Simulation summary

reaction Al(CH3CH(CH2)CH3)2I* → Al(CH3CH(CH2)CH3)2* + I* on Al/Cu-terminated η2-CuAl(001) (axes b < c < a); rev-vdW-DF2 (remark: this method puts whole depositions too far uphill); reaction energy for separately adsorbed reactants and products: -0.01 eV
the reaction CH2CH* → CH2* + CH* on Al/Cu-terminated θ-CuAl2(101); r2SCAN+rVV10//rev-vdW-DF2 (remark: not checked against measurements); reaction energy for separately adsorbed reactants and products: 0.68 eV
a-Zn2SiO4, reaction Si-O + HCl → Si-Cl + H-O of one molecule with one Si-O bond, at one 1.61 Å bond picked for a low transition state, with the attacked Si bonded to 4 O, and the leaving O to 1 Si and 2 Zn at angles of 100° and 163° to the bond; PBE0-D3(BJ) on r2SCAN+rVV10 geometries (remark: the same calculation in r2SCAN+rVV10 missed its lab check on reaction energies; a learned potential made the glass; other bonds change too; the search is unsure in glasses with a metal; the molecule splits at another bond first); reaction energy relative to the gas-phase molecule and the pristine glass (negative = exothermic): 0.81 eV
splitting of CCHCC* into co-products CHC* and C2* on the (100) face of iridium; optB88-vdW//rev-vdW-DF2 (remark: not checked against measurements); reaction energy for separately adsorbed reactants and products: 0.12 eV
cyclo[CH(CH3)CH2CH2CH2CH2]_ads → cyclo[C(CH3)CH2CH2CH2CH2]_ads + H_ads at the Hf/N-terminated HfN(100) surface; rev-vdW-DF2 (remark: not checked against measurements); reaction energy for separately adsorbed reactants and products: -0.16 eV
amorphous SiO2 of ordinary density, built by bond switching, reaction Si-O + HCl → Si-Cl + H-O of one molecule with one Si-O bond, lowest found in a search over such bonds; PBE0-D3(BJ) on r2SCAN+rVV10 geometries (remark: the same calculation in r2SCAN+rVV10 missed its lab check on reaction energies; the glass is a bond-switching model); reaction energy relative to the gas-phase molecule and the pristine glass (negative = exothermic): -0.20 eV
reaction NH* + O* → OH* + N* on Sc/Si-terminated ScSi(010) (axes c < a < b); optB88-vdW//rev-vdW-DF2 (remark: not checked against measurements); reaction energy for separately adsorbed reactants and products: 0.13 eV
reaction SiH4* → SiH3* + H* on Si-terminated NbSi2(10-12) precovered with 7.8 CH3 per nm², 1.53 nm² cell; r2SCAN+rVV10//rev-vdW-DF2 (remark: not checked against measurements; the surface itself rearranges; the layer rearranges into a higher form than its reference, and a lower one may exist; may include a further rebuilding of the surface); reaction energy for separately adsorbed reactants and products: -0.69 eV
a-Al3O3N, reaction Al-N + HCl → Al-Cl + H-N of one molecule with one Al-N bond, at one 1.84 Å bond picked as typical, with the attacked Al bonded to 1 O and 3 N, and the leaving N to 4 Al at angles of 102°, 107° and 118° to the bond; r2SCAN on r2SCAN+rVV10 geometries (remark: the same calculation in r2SCAN+rVV10 missed its lab check on reaction energies; a learned potential made the glass; other bonds change too; the search is unsure in glasses with a metal; the molecule falls apart with no barrier; the attacked bond doesn't fully break; includes a lasting rearrangement of the glass); reaction energy relative to the gas-phase molecule and the pristine glass (negative = exothermic): 2.50 eV
the reaction Ti(CH3)Cl2* → Ti(CH3)Cl* + Cl* on N/Ti-terminated TiN(100); r2SCAN+rVV10//rev-vdW-DF2 (remark: this method puts whole depositions too far uphill); reaction energy for separately adsorbed reactants and products: 0.57 eV
amorphous LaAlO3, reaction Al-O + HF → Al-F + H-O of one molecule with one Al-O bond, mean over 2 typical bonds; r2SCAN on r2SCAN+rVV10 geometries (remark: the same calculation in r2SCAN+rVV10 missed its lab check on reaction energies; a learned potential made the glass; the search is unsure in glasses with a metal; many such bonds gave no path; at some sites the attacked bond doesn't fully break; at some sites it includes a lasting rearrangement of the glass); reaction energy relative to the gas-phase molecule and the pristine glass (negative = exothermic): -0.36 eV
non-crystalline SiCN hydrogenated to 21 at.% H (cell formula Si46N32C26H28), reaction Si-H + HBr → Si-Br + H2 of one molecule with one Si-H bond, at one 1.49 Å bond picked for a low product, with the attacked Si bonded to 1 H, 2 N and 1 C, and the leaving H to 1 Si; r2SCAN on r2SCAN+rVV10 geometries (remark: the same calculation in r2SCAN+rVV10 missed its lab check on reaction energies; the glass is a bond-switching model; this glass's gap and easiest reactions may be those of defects); final-state energy relative to the free reactant molecule and pristine glass (by-product in the gas phase, negative if exoergic): -0.91 eV
Al(111) with a terrace H coverage of 8.2 nm⁻², etch step *AlH2 + *H → AlH3(g) (the Al is an adatom, and takes H from the terrace), 1.10 nm² cell; r2SCAN+rVV10 (remark: not checked against measurements; includes a rearrangement of the surface); reaction energy with the adsorbed products as the final state: -0.07 eV; desorption energy of the gaseous reaction product: 0.77 eV
porous OSG (SiCOH) network of composition Si27C18O45H54 with three Si atoms for every two methyl groups, reaction Si-O + H2S → Si-SH + H-O of one molecule with one Si-O bond, mean over 3 typical bonds; rev-vdW-DF2 on r2SCAN+rVV10 geometries (remark: the same calculation in r2SCAN+rVV10 missed its lab check on reaction energies; the glass is a bond-switching model); reaction energy relative to the gas-phase molecule and the pristine glass (negative = exothermic): 0.80 eV
elementary step SiH4(ads) + Cl(ads) → SiH3(ads) + HCl(ads) on Si-terminated TaSi2(10-12) at a precoverage of 9.2 Cl nm⁻², 1.53 nm² cell; rev-vdW-DF2 (remark: not checked against measurements; the surface itself rearranges; an adsorbed state may be short-lived; the layer rearranges into a higher form than its reference, and a lower one may exist; the layer has a lower arrangement that the search missed; may include a further rebuilding of the surface; the layer is metastable); reaction energy for separately adsorbed reactants and products: 0.78 eV
surface reaction Al(CH3CH(CH2)CH3)Cl2(ads) → AlCl2(ads) + CH3CH(CH2)CH3(ads) on the Al termination of Ni2Al3(10-11); RPBE//rev-vdW-DF2 (remark: this method puts whole depositions too far uphill); reaction energy for separately adsorbed reactants and products: 0.19 eV
HCOOH* → CHOH* + O* on Ru(10-15) precovered with 8.9 O/nm², 1.35 nm² cell; rev-vdW-DF2 (remark: not checked against measurements; the layer rearranges into a higher form than its reference, and a lower one may exist; the search may have missed a lower arrangement of the layer); reaction energy for separately adsorbed reactants and products: 0.83 eV
the reaction Mo(NH2)(PF3)5* → Mo(NH2)(PF3)4* + PF3* on Mo/N-terminated β-Mo2N(001); rev-vdW-DF2 (remark: this method puts whole depositions too far uphill); reaction energy for separately adsorbed reactants and products: -2.59 eV
amorphous HfAl2O5, reaction Hf-O + H2 → Hf-H + H-O of one molecule with one Hf-O bond, at one 2.11 Å bond picked as typical, with the attacked Hf bonded to 8 O, and the leaving O to 2 Al and 1 Hf at angles of 106° and 113° to the bond; r2SCAN on r2SCAN+rVV10 geometries (remark: the same calculation in r2SCAN+rVV10 missed its lab check on reaction energies; a learned potential made the glass; other bonds change too; the search is unsure in glasses with a metal; the attacked bond doesn't fully break); reaction energy relative to the gas-phase molecule and the pristine glass (negative = exothermic): 2.04 eV
amorphous Na2Si2O5, reaction Na-O + NH3 → Na-NH2 + H-O of one molecule with one Na-O bond, mean over 3 typical bonds; PBE0-D3(BJ) on r2SCAN+rVV10 geometries (remark: the same calculation in r2SCAN+rVV10 missed its lab check on reaction energies; a learned potential made the glass; the search is unsure in glasses with a metal; many such bonds gave no path; at some sites the attacked bond doesn't fully break; at some sites it includes a lasting rearrangement of the glass); reaction energy relative to the gas-phase molecule and the pristine glass (negative = exothermic): 1.48 eV
4H-SiC(0001) with a single hydrogen atom chemisorbed on each first-layer Si atom, etch step (*C)Si(OH)3 + H2O(g) + H2O(g) → *CH + H2O(g) + Si(OH)4(g) (H2O breaking the last Si-C back bond, with a second H2O as the proton's relay; once the site has reacted with 2 H2O), 0.98 nm² cell; r2SCAN+rVV10 (remark: not checked against measurements; may include the relief of strain in an etched pit; on the hexagonally stacked one of this polytype's two terraces; other bonds change too); energy of reaction for infinitely separated reactants and products: -2.89 eV; energy of reaction from infinitely separated reactants to surface-bound products prior to desorption: -3.90 eV; energy to remove the two co-adsorbed product molecules to the gas phase: 1.00 eV
B/P co-doped amorphous silica (3 B and 2 P per 14 Si, Si28B6P4O75 supercell), reaction P=O + H2 → P(H)-OH of one molecule with one P=O bond, lowest found in a search over such bonds; r2SCAN on r2SCAN+rVV10 geometries (remark: the same calculation in r2SCAN+rVV10 missed its lab check on reaction energies; the glass is a bond-switching model); reaction energy relative to the gas-phase molecule and the pristine glass (negative = exothermic): 0.40 eV
surface step CH3CH* → CH3* + CH* on Al-terminated ZrAl3(110) with the D0₂₃ structure; r2SCAN+rVV10//rev-vdW-DF2 (remark: not checked against measurements); reaction energy for separately adsorbed reactants and products: 0.10 eV
SiH2Br* → SiH2* + Br* on Si-terminated HfSi(210) (b < c < a); RPBE//rev-vdW-DF2 (remark: not checked against measurements); reaction energy for separately adsorbed reactants and products: -0.41 eV